First-principles data

hydrogenated a-SiCN containing 39 atom % H (Si36N22C28H54 supercell), one He atom, site of lowest insertion energy in one supercell, nearest atom of the unperturbed glass 3.08 Å from its center, tightest contact He–H 3.09 Å by r2SCAN+rVV10 (remark: not checked against measurements; the glass is a bond-switching model) => solution energy (relative to the free gas, negative if bound) -0.03 eV, zero-point vibrational energy (ZPVE) correction to the solution energy 0.01 eV
monoclinic hafnium oxide, P_Hf, charge +1, C1 symmetry, local vibrational mode: the 4th highest of 4, mainly a stretch of O-P by r2SCAN (remark: its lab check passed, but had no case like this; may lie within the host's longitudinal optical band) => change in harmonic vibrational frequency on ¹⁸O labelling of one ¹⁶O lying 1.59 Å from the P of the defect -28.4 1/cm
tetragonal lead titanate (P4mm), Fe_i by r2SCAN (remark: this charge state isn't settled) => d_min(Fe–O), q = +4 1.80 Å, d_min(Fe–O), q = +3 1.81 Å, d_min(Fe–O), q = +2 1.87 Å, d_min(Fe–O), q = +1 1.88 Å, d_min(Fe–O), q = 0 1.94 Å
EtOH adsorbed on TiN(111), with a full layer of NH in the places of the next N, adsorbed as the whole molecule, 1.08 per square nanometre by r2SCAN+rVV10 (remark: an idealized termination) => slab deformation energy 0.06 eV, energy cost of distorting the adsorbate from its free geometry to its adsorbed geometry 0.01 eV, interaction energy of adsorbate and substrate frozen in their adsorbed geometries -0.56 eV, non-local dispersion part of the adsorption energy -0.23 eV